Simulation summary

polar orthorhombic Hf0.25Zr0.75O2 (space group 29) with cation-site Sc at 6.25% and compensating O vacancies on 1.56% of the O sublattice (stress-free, Zr23Hf7Sc2O63 SQS supercell, one configuration) was studied in HSE06 on r2SCAN+rVV10 geometries (remark: not checked against measurements), where its computed energy band gap (counting any defect levels) equals 5.0 eV.